DFT results

When the (11-20) face of Ba4BrHN2 (space group R-3m, #166) (d_slab = 6.0 Å) is calculated with r²SCAN+D3(BJ)-ATM, the ionization potential is 2.35 eV. When a sheet of HfZr2S6 (space group P-31m) (2 layers) is calculated with r²SCAN+D3(BJ), the ionization potential is 6.74 eV. We ran r²SCAN+rVV10 on the (1 1 0) face of BeCdO2 (space group I-42d, #122) (d_slab = 8.2 Å) and found that its ionization potential is 6.03 eV. When the (1 1 0) face of Cl3IPdRb2 (space group Amm2, #38) (d_slab = 8.2 Å) is calculated with r²SCAN+rVV10, the ionization potential is 5.34 eV.